DFT (PBEsol) run on trigonal AuAgCo6In4 in P3m1, #156 finished: magnetic moment = 0.60 μB per atom
DFT (PBEsol) run on GeSc2Te4 in I-4m2 finished: average volume per atom = 27.8 Å³ per atom